{"formula": "hexagonal CaSO₄", "sg": "P6₄22, no. 181", "xc": "r2SCAN", "average Bader volume of Ca [Å³]": 12.0, "average Bader volume of S [Å³]": 3.5, "average Bader volume of O [Å³]": 15.9}
{"formula": "monoclinic strontium phosphide SrP₂", "sg": "P2₁/c, no. 14", "xc": "r2SCAN", "average Bader volume of Sr [Å³]": 19.5, "average Bader volume of P [Å³]": 27.0}
{"formula": "tetragonal hafnium manganese boride HfMn₂B₂", "sg": "I4/mmm, no. 139", "xc": "r2SCAN", "average Bader volume of Hf [Å³]": 12.1, "average Bader volume of Mn [Å³]": 10.6, "average Bader volume of B [Å³]": 10.7}
{"formula": "tetragonal BaPt₄Sn₄ intermetallic", "sg": "P4₂/n, no. 86", "xc": "r2SCAN", "average Bader volume of Ba [Å³]": 30.1, "average Bader volume of Pt [Å³]": 27.3, "average Bader volume of Sn [Å³]": 20.0}
{"formula": "rhombohedral Pt", "sg": "R-3m, no. 166", "xc": "r2SCAN", "average Bader volume of Pt [Å³]": 15.4}
{"formula": "Ca4Au3Al", "sg": "Pmm2", "xc": "r2SCAN", "average Bader volume of Ca [Å³]": 15.4, "average Bader volume of Au [Å³]": 38.3, "average Bader volume of Al [Å³]": 30.6}
{"formula": "orthorhombic Mg₂TeS₄", "sg": "Fdd2, no. 43", "xc": "r2SCAN", "average Bader volume of Mg [Å³]": 6.0, "average Bader volume of Te [Å³]": 19.0, "average Bader volume of S [Å³]": 30.0}
{"formula": "orthorhombic Ti₂Ni₅Pt intermetallic", "sg": "Pbam, no. 55", "xc": "r2SCAN", "average Bader volume of Ti [Å³]": 8.8, "average Bader volume of Ni [Å³]": 12.1, "average Bader volume of Pt [Å³]": 18.3}
{"formula": "orthorhombic Sr₂Zn₅In intermetallic", "sg": "Cmcm, no. 63", "xc": "r2SCAN", "average Bader volume of Sr [Å³]": 19.7, "average Bader volume of Zn [Å³]": 21.2, "average Bader volume of In [Å³]": 35.4}
{"formula": "monoclinic Sn₆Te₃Se₂S", "sg": "C2/m, no. 12", "xc": "r²SCAN+rVV10", "average Bader volume of Sn [Å³]": 24.4, "average Bader volume of Te [Å³]": 36.7, "average Bader volume of Se [Å³]": 30.1, "average Bader volume of S [Å³]": 27.4}
{"formula": "triclinic C₁₄H₁₆N₁₀O₈S₂", "sg": "P-1, no. 2", "xc": "r²SCAN+rVV10", "average Bader volume of C [Å³]": 8.8, "average Bader volume of H [Å³]": 5.4, "average Bader volume of O [Å³]": 15.8, "average Bader volume of N [Å³]": 12.8, "average Bader volume of S [Å³]": 17.6}
{"formula": "C14H14ClN3O", "sg": "P-1", "xc": "r²SCAN+rVV10", "average Bader volume of C [Å³]": 9.9, "average Bader volume of H [Å³]": 5.3, "average Bader volume of O [Å³]": 15.6, "average Bader volume of N [Å³]": 14.0, "average Bader volume of Cl [Å³]": 37.1}
{"formula": "orthorhombic rubidium protactinium telluride Rb₃PaTe₄", "sg": "Cmmm, no. 65", "xc": "r²SCAN+rVV10", "average Bader volume of Rb [Å³]": 30.6, "average Bader volume of Pa [Å³]": 23.0, "average Bader volume of Te [Å³]": 54.4}
{"formula": "trigonal strontium iridium silicide Sr₂Ir₁₂Si₇", "sg": "P-3, no. 147", "xc": "r2SCAN", "average Bader volume of Sr [Å³]": 15.3, "average Bader volume of Ir [Å³]": 19.1, "average Bader volume of Si [Å³]": 9.0}
{"formula": "monoclinic sodium iron ruthenium oxide Na₂FeRuO₆", "sg": "P2₁/c, no. 14", "xc": "r²SCAN+U", "average Bader volume of Na [Å³]": 7.6, "average Bader volume of Fe [Å³]": 7.4, "average Bader volume of Ru [Å³]": 8.8, "average Bader volume of O [Å³]": 12.6}
{"formula": "triclinic C₁₄H₂₆NiO₆", "sg": "P-1, no. 2", "xc": "r²SCAN+rVV10", "average Bader volume of Ni [Å³]": 8.7, "average Bader volume of H [Å³]": 6.1, "average Bader volume of C [Å³]": 9.0, "average Bader volume of O [Å³]": 14.0}
{"formula": "RbKTe2", "sg": "P-62m", "xc": "r²SCAN+rVV10", "average Bader volume of Rb [Å³]": 30.6, "average Bader volume of K [Å³]": 25.3, "average Bader volume of Te [Å³]": 56.3}
{"formula": "Cu2MnGaTe4", "sg": "I-42m", "xc": "r²SCAN+rVV10", "average Bader volume of Cu [Å³]": 16.6, "average Bader volume of Mn [Å³]": 16.6, "average Bader volume of Ga [Å³]": 18.1, "average Bader volume of Te [Å³]": 37.2}
{"formula": "trigonal ZrTa₄Nb intermetallic", "sg": "P-3m1, no. 164", "xc": "r2SCAN", "average Bader volume of Zr [Å³]": 15.1, "average Bader volume of Ta [Å³]": 19.8, "average Bader volume of Nb [Å³]": 18.0}
{"formula": "monoclinic lanthanum molybdenum chromium carbide La₂MoCrC₃", "sg": "Cm, no. 8", "xc": "r2SCAN", "average Bader volume of La [Å³]": 21.1, "average Bader volume of Mo [Å³]": 16.0, "average Bader volume of Cr [Å³]": 11.1, "average Bader volume of C [Å³]": 14.0}
{"formula": "BaHCl3", "sg": "P21/c", "xc": "r²SCAN+rVV10", "average Bader volume of Ba [Å³]": 26.0, "average Bader volume of H [Å³]": 3.0, "average Bader volume of Cl [Å³]": 32.5}
{"formula": "tetragonal LaMg₄Ag₂ intermetallic", "sg": "P4₂/mnm, no. 136", "xc": "r2SCAN", "average Bader volume of La [Å³]": 26.7, "average Bader volume of Mg [Å³]": 10.0, "average Bader volume of Ag [Å³]": 47.1}
{"formula": "monoclinic Mg₂Au₃Al₂ intermetallic", "sg": "C2/m, no. 12", "xc": "r2SCAN", "average Bader volume of Mg [Å³]": 5.8, "average Bader volume of Au [Å³]": 32.2, "average Bader volume of Al [Å³]": 9.2}
{"formula": "tetragonal NbV₄Ru₅ intermetallic", "sg": "P4/mmm, no. 123", "xc": "r2SCAN", "average Bader volume of Nb [Å³]": 14.9, "average Bader volume of V [Å³]": 9.1, "average Bader volume of Ru [Å³]": 17.6}